First-principles data

According to PBEsol, a neutral gallium vacancy in Ga2Zn3Sr (P6/mmm, hexagonal) (36-atom simulation cell) has a DOS near EF (about ±0.4 eV) of 0.334 states/eV per atom.

According to r2SCAN, Cu substituting for Au (8-fold site) in Ba3Au8Sn3 (C2/m) (4.17% Cu) has a DOS near EF (about ±0.4 eV) of 0.396 states/eV per atom.

According to HSE06, a (001)-cut slab of PtCo (~7 Å thick) has a magnetization M of 1.18 μ_B/atom.

According to r²SCAN0, neutral interstitial lithium in Li3SbNi2O6 (C2/m, monoclinic) (36-atom simulation cell) (remark: doubtful) has a theoretical largest energy gap near the Fermi level of 1.800 eV.

According to HSE06, the (100) surface plane of VCs2F4 (I4/mmm, tetragonal) (film 8.5 angstroms in thickness) (remark: not the ground state) has an average nearest-neighbour interatomic distance of 2.330 angstrom, a vertical distance between the film's topmost and bottommost nuclei of 6.802 angstrom and a smallest interatomic separation of 2.052 angstrom.

According to LDA, Pd2Ni3Cu2 (Cm, monoclinic) has a magnetization M of 0.26 μ_B/atom.

According to r2SCAN, Be8PO7 (Cm, monoclinic) (two dopants in close proximity) has an a-axis length of 9.247 angstrom, a length of lattice vector b of 10.81 angstrom, a lattice constant c of 6.750 angstrom and a minimum P–P separation of 2.130 angstrom.

According to SevenNet-0 (machine-learned potential), Bi2Co2TaSc (Pmn21, orthorhombic) (remark: without LO-TO splitting) has a maximum zone-center phonon frequency (no LO-TO splitting) of 206 cm⁻¹.

At the HISS level, MoRu2Co (P-6m2) shows a DOS near EF (about ±0.2 eV) of 0.606 states/eV per atom and a degree of spin polarisation around EF of -29.73 %.

At the r2SCAN level, gold replacing molybdenum (6-fold site) in β′-molybdic anhydride (site fraction 1/8) shows an a-axis length of 7.346 angstrom, a length of lattice vector b of 7.373 angstrom, a lattice constant c of 10.36 angstrom, a ⟨d⟩ from the doped site to its 6 NNs of 1.983 angstrom and a volume change per atom of -3.955 %.

At the HISS level, the (11-20) surface plane of ordered In0.2Ga0.2Al0.6Sb (R3m, rhombohedral) (film 4.4 angstroms in thickness) shows an ionization potential (IP) of 5.63 eV.

According to r2SCAN, Al2Si2S3O3 (P1) (remark: doubtful: the cell and its end members may not have kept one structure) has a mixing energy relative to AlSiO3 and AlSiS3 in the P-31m structure of 119.5 meV atom⁻¹.